Simulation summary

Crystal  Case  Theory  Remark  Result
diamond cubic silicon  $\mathrm{Sn_{Si}}$–$\mathrm{Au_{Si}}$ complex, charge 0, spin 1/2, about Cs symmetry, nucleus: Si with 4 Si at 2.35 to 2.37 Å, 2.36 Å from the atom with the most spin, mean of 2 alike  r²SCAN on HSE06 geometries  the isotropic part lacks core polarization  isotropic hyperfine constant a(²⁹Si) -15.8 MHz; axial component b of the ²⁹Si hyperfine tensor (A∥ = a + 2b) -3.71 MHz
migration of Mn atoms through the bulk ruthenium lattice  -  RPBE  the same calculation in r2SCAN missed its lab check  diffusion activation energy Q, including any defect formation 4.64 eV
non-crystalline Ga-Zn oxide of metal composition Ga:Zn = 2:1  Zn atom (bonded to 4 O; 3.27 Å from the defect) at an O vacancy (charge +2; the missing O was bonded to 2 Ga and 1 Zn; nearest metals Zn at 2.4 Å, Ga at 2.5 Å, Ga at 2.8 Å, Ga at 2.9 Å and Zn at 3.3 Å)  r2SCAN  such values missed their lab check; a learned potential made the glass  ⁶⁷Zn NMR quadrupolar coupling parameter C_Q 22.1 MHz; asymmetry parameter of the nuclear quadrupole interaction 0.27
the gas-phase ligand exchange Pt(CH3)3Cp + Si2H6 → PtH(CH3)2Cp + CH3SiH2SiH3  -  ωB97X-D3(BJ)  -  298 K reaction entropy at 1 bar 16.7 J/(mol K); reaction zero-point energy change ΔE$_{ZPE}$ 2.8 kJ mol⁻¹